Simulation summary

With TASK on r2SCAN geometries, we obtain for Ga-doped SiGe (F-43m, 8.7×10²⁰ cm⁻³, 3.7% of Ge sites substituted) (long-range-ordered alloy, regularly spaced neutral dopants, constrained to the pristine r2SCAN cell, no SO coupling) (remark: not checked against measurements) a band velocity relative to the undoped band's (corrected for the array's band folding, at the Fermi surface) of 1, a spectral weight kept by the unfolded band (at the Fermi surface) of 94 %, a share of the band on Ga (at the Fermi surface) of 5.3 % and a share of the band on the replaced atom before doping (at the Fermi surface) of 2.2 %.

Calculations on antimony-doped silicon (Fd-3m) with a substitutional dopant concentration of 7.7×10²⁰ cm⁻³ (1.56 at.%) (periodic neutral impurities, r2SCAN lattice of the undoped host, spin-orbit coupling neglected) with TASK on r2SCAN geometries (remark: not checked against measurements) yield a band velocity relative to the undoped band's (corrected for the array's band folding, at the Fermi surface) of 1, a spectral weight kept by the unfolded band (at the Fermi surface) of 90 %, a share of the band on Sb (at the Fermi surface) of 5.8 % and a share of the band on the replaced atom before doping (at the Fermi surface) of 1.6 %.

With HSE06 on r2SCAN geometries, we obtain for Te-substituted 3C-SiC (F-43m) at a doping level of 1.8×10²¹ atoms/cm³ (3.7% of Si lattice positions) (non-SOC calculation, ordered array of charge-neutral dopants, undoped r2SCAN cell parameters, dopant point group -43m) (remark: not checked against measurements; another form is close in energy, and other methods may prefer it) a band velocity relative to the undoped band's (corrected for the array's band folding, at the Fermi surface) of 0.96, a spectral weight kept by the unfolded band (at the Fermi surface) of 92 %, a share of the band on Te (at the Fermi surface) of 17 % and a share of the band on the replaced atom before doping (at the Fermi surface) of 2.5 %.

With r2SCAN meta-GGA, we obtain for F-43m InAs with [Al_In] = 1.1×10²¹ cm⁻³ (6.25% of In sites) (neutral dopant repeated periodically, cell clamped at the dopant-free r2SCAN+rVV10 lattice, SO coupling ignored) (remark: not checked against measurements) a band velocity relative to the undoped band's (corrected for the array's band folding, conduction band, at the level that one electron per dopant would reach) of 0.99, a spectral weight kept by the unfolded band (conduction band, at the level that one electron per dopant would reach) of 98 %, a share of the band on Al (conduction band, at the level that one electron per dopant would reach) of 1.5 % and a share of the band on the replaced atom before doping (conduction band, at the level that one electron per dopant would reach) of 3.4 %.

With HSE06 on r2SCAN geometries, we obtain for heavily doped InGaZnO4 (R3m) in which 3.1×10²¹ tin atoms per cm³ replace 25% of the gallium atoms (crystal with separate Ga and Zn layers, neutral dopants in a periodic supercell, undoped r2SCAN lattice parameters, without SOC) (remark: not checked against measurements) a band velocity relative to the undoped band's (corrected for the array's band folding, at the Fermi surface) of 1, a spectral weight kept by the unfolded band (at the Fermi surface) of 82 %, a share of the band on Sn (at the Fermi surface) of 16 % and a share of the band on the replaced atom before doping (at the Fermi surface) of 4.3 %.

With HSE06 on r2SCAN geometries, we obtain for heavily doped InGaZnO4 (R3m) in which 3.1×10²¹ tungsten atoms per cm³ replace 25% of the zinc atoms (ordered uncharged dopants of point symmetry m, crystal with separate gallium and zinc layers, r2SCAN-optimized lattice of the undoped material, spin-orbit effects ignored) (remark: not checked against measurements; another form is close in energy, and other methods may prefer it) a band velocity relative to the undoped band's (corrected for the array's band folding, at the Fermi surface) of 0.92, a spectral weight kept by the unfolded band (at the Fermi surface) of 84 %, a share of the band on W (at the Fermi surface) of 8.7 % and a share of the band on the replaced atom before doping (at the Fermi surface) of 2.0 %.

With LAK on r2SCAN geometries, we obtain for hexagonal ZnO (P63mc) with Hf substituting for 2.78% of the Zn atoms (1.2×10²¹ cm⁻³) (periodic neutral impurities, r2SCAN lattice of the undoped host, spin-orbit coupling neglected) (remark: not checked against measurements) a band velocity relative to the undoped band's (corrected for the array's band folding, at the Fermi surface) of 0.99, a spectral weight kept by the unfolded band (at the Fermi surface) of 98 %, a share of the band on Hf (at the Fermi surface) of 1.3 % and a share of the band on the replaced atom before doping (at the Fermi surface) of 1.2 %.

Calculations on Sc-doped InGaZnO4 (R3m, 6.25% of In sites, 7.7×10²⁰ cm⁻³) (crystal with separate Ga and Zn layers, neutral dopants in a periodic supercell, undoped r2SCAN lattice parameters, without SOC) with r2SCAN meta-GGA (remark: not checked against measurements) yield a band velocity relative to the undoped band's (corrected for the array's band folding, conduction band, at the level that one electron per dopant would reach) of 1, a spectral weight kept by the unfolded band (conduction band, at the level that one electron per dopant would reach) of 98 %, a share of the band on Sc (conduction band, at the level that one electron per dopant would reach) of 0.4 % and a share of the band on the replaced atom before doping (conduction band, at the level that one electron per dopant would reach) of 1.8 %.

With TASK on r2SCAN+rVV10 geometries, we obtain for hexagonal 2H-WS2 (P63/mmc) with W sites 3.12% occupied by Nb (5.7×10²⁰ dopants/cm³) (layered bulk, neutral dopants in a periodic supercell, undoped r2SCAN+rVV10 lattice parameters, without SOC) (remark: not checked against measurements) a band velocity relative to the undoped band's (corrected for the array's band folding, at the Fermi surface) of 0.99, a spectral weight kept by the unfolded band (at the Fermi surface) of 85 %, a share of the band on Nb (at the Fermi surface) of 5.8 % and a share of the band on the replaced atom before doping (at the Fermi surface) of 2.1 %.

Calculations on Bi-doped InP (F-43m, 3.1×10²⁰ cm⁻³, 1.56% of P sites substituted) (neutral dopant repeated periodically, cell clamped at the dopant-free r2SCAN+rVV10 lattice, SO coupling ignored) with TASK on r2SCAN geometries (remark: not checked against measurements) yield a band velocity relative to the undoped band's (corrected for the array's band folding, conduction band, at the level that one electron per dopant would reach) of 1.01, a spectral weight kept by the unfolded band (conduction band, at the level that one electron per dopant would reach) of 98 %, a share of the band on Bi (conduction band, at the level that one electron per dopant would reach) of 0.4 % and a share of the band on the replaced atom before doping (conduction band, at the level that one electron per dopant would reach) of 0.7 %.

Calculations on Si (Fd-3m) with Bi on 0.781% of the Si sites (3.9×10²⁰ cm⁻³) (periodic array of neutral dopants, at the undoped r2SCAN lattice, no spin-orbit coupling) with LAK on r2SCAN geometries (remark: not checked against measurements) yield a band velocity relative to the undoped band's (corrected for the array's band folding, at the Fermi surface) of 0.98, a spectral weight kept by the unfolded band (at the Fermi surface) of 80 %, a share of the band on Bi (at the Fermi surface) of 5.7 % and a share of the band on the replaced atom before doping (at the Fermi surface) of 0.8 %.

Calculations on cubic In2O3 (space group Ia-3) in which Sn replaces 3.12% of the In atoms (9.5×10²⁰ cm⁻³) (charge-neutral periodic doping, site bonded to 6 oxygen atoms, cell fixed to the undoped r2SCAN lattice, dopant site symmetry -3, no spin-orbit interaction) with LAK on r2SCAN geometries (remark: not checked against measurements; another form is close in energy, and other methods may prefer it) yield a band velocity relative to the undoped band's (corrected for the array's band folding, at the Fermi surface) of 1, a spectral weight kept by the unfolded band (at the Fermi surface) of 98 %, a share of the band on Sn (at the Fermi surface) of 2.8 % and a share of the band on the replaced atom before doping (at the Fermi surface) of 1.8 %.

With LAK on r2SCAN geometries, we obtain for heavily doped InGaZnO4 (R3m) in which 1.4×10²¹ aluminum atoms per cm³ replace 11.1% of the gallium atoms (crystal with separate Ga and Zn layers, neutral dopants in a periodic supercell, undoped r2SCAN lattice parameters, without SOC) (remark: not checked against measurements) a band velocity relative to the undoped band's (corrected for the array's band folding, conduction band, at the level that one electron per dopant would reach) of 0.99, a spectral weight kept by the unfolded band (conduction band, at the level that one electron per dopant would reach) of 99 %, a share of the band on Al (conduction band, at the level that one electron per dopant would reach) of 0.6 % and a share of the band on the replaced atom before doping (conduction band, at the level that one electron per dopant would reach) of 1.9 %.

With TASK on r2SCAN geometries, we obtain for cubic In2O3 (space group Ia-3) in which Ga replaces 3.12% of the In atoms (9.5×10²⁰ cm⁻³) (charge-neutral periodic doping, site bonded to 6 oxygen atoms, cell fixed to the undoped r2SCAN lattice, dopant site symmetry -3, no spin-orbit interaction) (remark: not checked against measurements; another form is close in energy, and other methods may prefer it) a band velocity relative to the undoped band's (corrected for the array's band folding, conduction band, at the level that one electron per dopant would reach) of 1, a spectral weight kept by the unfolded band (conduction band, at the level that one electron per dopant would reach) of 100 %, a share of the band on Ga (conduction band, at the level that one electron per dopant would reach) of 1.4 % and a share of the band on the replaced atom before doping (conduction band, at the level that one electron per dopant would reach) of 1.7 %.

With r2SCAN meta-GGA, we obtain for Tl-doped InAs (F-43m, 5.6×10²⁰ cm⁻³, 3.12% of In sites substituted) (neutral dopant repeated periodically, cell clamped at the dopant-free r2SCAN+rVV10 lattice, SO coupling ignored) (remark: not checked against measurements) a band velocity relative to the undoped band's (corrected for the array's band folding, conduction band, at the level that one electron per dopant would reach) of 0.99, a spectral weight kept by the unfolded band (conduction band, at the level that one electron per dopant would reach) of 93 %, a share of the band on Tl (conduction band, at the level that one electron per dopant would reach) of 4.5 % and a share of the band on the replaced atom before doping (conduction band, at the level that one electron per dopant would reach) of 2.0 %.

With LAK on r2SCAN geometries, we obtain for tin-doped germanium (Fd-3m) with a substitutional dopant concentration of 3.4×10²⁰ cm⁻³ (0.781 at.%) (non-SOC calculation, ordered array of neutral impurities, host at its undoped r2SCAN lattice constants, conduction band edge defined at L) (remark: not checked against measurements) a band velocity relative to the undoped band's (corrected for the array's band folding, conduction band, at the level that one electron per dopant would reach) of 1, a spectral weight kept by the unfolded band (conduction band, at the level that one electron per dopant would reach) of 99 %, a share of the band on Sn (conduction band, at the level that one electron per dopant would reach) of 0.4 % and a share of the band on the replaced atom before doping (conduction band, at the level that one electron per dopant would reach) of 0.8 %.

With TASK on r2SCAN geometries, we obtain for 4H-SiC (P63mc) with Sn on 6.25% of the C sites (3.0×10²¹ cm⁻³) (periodic array of neutral dopants, site beside 4 Si (hexagonal), at the undoped r2SCAN lattice, site symmetry 3m, no spin-orbit coupling) (remark: not checked against measurements; another form is close in energy, and other methods may prefer it; the doped cell is a semimetal) a band velocity relative to the undoped band's (corrected for the array's band folding, conduction band, at the level that one electron per dopant would reach) of 0.92, a spectral weight kept by the unfolded band (conduction band, at the level that one electron per dopant would reach) of 73 %, a share of the band on Sn (conduction band, at the level that one electron per dopant would reach) of 5.4 % and a share of the band on the replaced atom before doping (conduction band, at the level that one electron per dopant would reach) of 1.5 %.

With LAK on r2SCAN geometries, we obtain for Si-doped InGaZnO4 (R3m, 4% of In sites, 4.9×10²⁰ cm⁻³) (crystal with separate Ga and Zn layers, neutral dopants in a periodic supercell, undoped r2SCAN lattice parameters, without SOC) (remark: not checked against measurements) a band velocity relative to the undoped band's (corrected for the array's band folding, at the Fermi surface) of 0.99, a spectral weight kept by the unfolded band (at the Fermi surface) of 98 %, a share of the band on Si (at the Fermi surface) of 0.5 % and a share of the band on the replaced atom before doping (at the Fermi surface) of 1.1 %.

With LAK on r2SCAN geometries, we obtain for hexagonal ZnO (P63mc) with Nb substituting for 6.25% of the Zn atoms (2.6×10²¹ cm⁻³) (periodic neutral impurities, r2SCAN lattice of the undoped host, spin-orbit coupling neglected) (remark: not checked against measurements) a band velocity relative to the undoped band's (corrected for the array's band folding, at the Fermi surface) of 0.97, a spectral weight kept by the unfolded band (at the Fermi surface) of 92 %, a share of the band on Nb (at the Fermi surface) of 3.8 % and a share of the band on the replaced atom before doping (at the Fermi surface) of 2.7 %.

Calculations on 3C-SiC (F-43m) with Ge on 0.926% of the Si sites (4.5×10²⁰ cm⁻³) (periodic array of neutral dopants, at the undoped r2SCAN lattice, no spin-orbit coupling) with LAK on r2SCAN geometries (remark: not checked against measurements) yield a band velocity relative to the undoped band's (corrected for the array's band folding, conduction band, at the level that one electron per dopant would reach) of 1, a spectral weight kept by the unfolded band (conduction band, at the level that one electron per dopant would reach) of 100 %, a share of the band on Ge (conduction band, at the level that one electron per dopant would reach) of 0.7 % and a share of the band on the replaced atom before doping (conduction band, at the level that one electron per dopant would reach) of 0.7 %.

With TASK on r2SCAN geometries, we obtain for hexagonal ZnO (P63mc) with F substituting for 2.78% of the O atoms (1.2×10²¹ cm⁻³) (periodic neutral impurities, r2SCAN lattice of the undoped host, spin-orbit coupling neglected) (remark: not checked against measurements) a band velocity relative to the undoped band's (corrected for the array's band folding, at the Fermi surface) of 0.99, a spectral weight kept by the unfolded band (at the Fermi surface) of 99 %, a share of the band on F (at the Fermi surface) of 0.8 % and a share of the band on the replaced atom before doping (at the Fermi surface) of 1.5 %.

With r2SCAN meta-GGA, we obtain for P6_3mc GaN with a substitutional S_N concentration of 6.1×10²⁰ cm⁻³ (1.39% of N sites) (periodic neutral impurities, r2SCAN lattice of the undoped host, spin-orbit coupling neglected) (remark: not checked against measurements) a band velocity relative to the undoped band's (corrected for the array's band folding, at the Fermi surface) of 0.99, a spectral weight kept by the unfolded band (at the Fermi surface) of 98 %, a share of the band on S (at the Fermi surface) of 0.5 % and a share of the band on the replaced atom before doping (at the Fermi surface) of 0.9 %.